Computed values

- intermetallic CoNi3Cu2 (P4mm): r2SCAN+rVV10 net magnetic moment μ 0.63 Bohr magnetons per atom
- intermetallic Pt2NiAg, (11-20) slab, about 8 Å thick, with Cu for the outermost Ag: DFT (r2SCAN) net magnetic moment μ 0.43 Bohr magnetons per atom
- nickel zinc nitride Ni6Zn2N, (111) slab, about 12 Å thick (on the ordered crystal's own axes), with Co for the outermost Ni: DFT-PBEsol net magnetic moment μ 0.22 Bohr magnetons per atom
- rubidium ruthenium iodide Rb2RuI6 (Fm-3m), (1 1 1) face, 19.1 Å film: WC net magnetic moment μ 0.22 Bohr magnetons per atom